Calculated properties

Calculations on rhombohedral MgGeBi2 (R3m, rhombohedral) with r2SCAN+rVV10 yield a density of 7.00 g cm⁻³, an energy relative to the most stable decomposition products of 113 meV atom⁻¹, a cohesive energy Ec of 2.76 eV per atom and a N(EF) of 0.11 per eV per atom.